{"formula": "Mo2BaF8", "sg": "Immm", "xc": "PBEsol", "remark": "not the ground state", "bulk modulus [GPa]": 51}
{"formula": "alpha-Ga4GeO8", "case": "cadmium-on-gallium substitution (6-fold site), 1 in 8", "xc": "PBEsol", "remark": "doubtful: the cell isn't fully relaxed", "net spin moment of the cell [μB]": 0.501, "largest spin moment on one atom [μB]": 0.089}
{"formula": "Cs2AgAuCl2Br4", "sg": "I4/mmm", "case": "(100) surface, 15.1 Å film", "xc": "mBEEF", "electron affinity [eV]": 5.21}
{"formula": "Bi3AsSe2", "sg": "C2/c", "case": "(010) surface, 13.8 Å film", "xc": "HISS", "work function [eV]": 3.45}
{"formula": "Sn2Ge2S3Se5", "sg": "P3m1", "case": "neutral germanium-site vacancy (next to 6 Se), 36-atom cell", "xc": "rVV10", "computed gap between filled and empty levels [eV]": 0.040}
{"formula": "Y8Ge3PS4", "sg": "R-3m", "case": "neutral phosphorus interstitial, 32-atom cell, from the pure elements", "xc": "r2SCAN", "formation energy [eV]": 1.24}
{"formula": "Cu13Ni2", "sg": "P-1", "case": "(010) surface, 10.7 Å film", "xc": "HISS", "density of states within about 0.2 eV of the Fermi level [states/eV per atom]": 0.243}
{"formula": "HgSn2Pb2S5", "sg": "Cm", "xc": "PET-OMAD-S (machine-learned potential)", "remark": "without LO-TO splitting", "highest zone-center phonon [cm-1]": 306}